Calculated properties

crystal; system; theory; remark; result
AlMe3 adsorbed on GaN(0001), with three Cl for every four top Ga atoms; associative (non-dissociative) adsorption at 0.95 nm⁻²; r2SCAN+rVV10; "not checked against measurements; the slab has an unscreened polarization field; at best metastable, as a reacted form is lower in r2SCAN+rVV10; a bond of the surface opens"; adsorption energy with respect to half a free trimethylaluminium dimer -0.38 eV
BH3 adsorbed on hydroxylated m-HfO2(-111), 2.3 terminal + 2.3 bridging OH nm⁻²; associative (non-dissociative) adsorption at 0.76 nm⁻²; HSE06-D3//r2SCAN+rVV10; not checked against measurements; E(adsorbate/surface) − E(surface) − ½E(B2H6) -1.03 eV
AlMe2Cl adsorbed on amorphous SiO2 with 2.1 OSiMe3 and 2.1 OH per nm²; coverage 0.69 per nm², intact; HSE06-D3//r2SCAN+rVV10; "not checked against measurements; distant slab atoms move, so it may depend on the cell's size; one small patch, and a learned potential made the glass; the surface is metastable, as it has a lower form"; ΔE_ads relative to ½ [Al(CH3)2Cl]2(g) -0.69 eV
single NO molecule on a free-standing nanoporous h-BN monolayer (one N and its three nearest neighbours removed, 6 pore-edge atoms substituted by O); -; HSE06-D3(BJ) on r2SCAN+rVV10 geometries; r2SCAN+rVV10 missed its lab check on the few such cases measured; "adsorption energy (in its physisorption well on the way in, negative if bound) -0.144 eV; adsorption energy (in its physisorption well on the way out, negative if bound) -0.070 eV"
atomic Cl on the Ru(0001) surface; 1.7 Cl atoms/nm², most stable site; RPBE on rescaled rev-vdW-DF2 geometries; the same calculation in rev-vdW-DF2 missed its lab check on pure metals; adsorption energy (Cl taken from gaseous HCl minus ½ H2, negative if exothermic) -1.15 eV
AlCl3 on hydroxyl-covered α-Al2O3 (1-102) with μ1-OH and bridging OH densities of 4.1 and 4.1 nm⁻², respectively; associative (non-dissociative) adsorption at 0.82 nm⁻²; ωB97M-V//r2SCAN+rVV10; "not checked against measurements; partly dissociated, with a bond stretched by over 18%; a bond of the surface opens"; E(adsorbate/surface) − E(surface) − ½E(Al2Cl6) -2.82 eV